Calculated properties

| Compound | System | Method | Remark | Harmonic vibrational frequency [cm-1] |
|---|---|---|---|---|
| hydroxylated (101) face of α-cristobalite SiO₂ with 4.9 OH nm⁻² present as single silanols | gain peak (mostly the bend of OH bonded to Si; the higher in wavenumber of 2 such) in the infrared difference spectrum (after less before, reacting groups only, field normal to the surface, 20 cm-1 line width) of the step O-H* + SiMe3(NEt2) → O-SiMe2(NEt2)* + CH4, simulation cell of 1.6 nm² | r²SCAN+rVV10 | such values missed their lab check in r2SCAN+rVV10; the product may have lower forms | 1269 |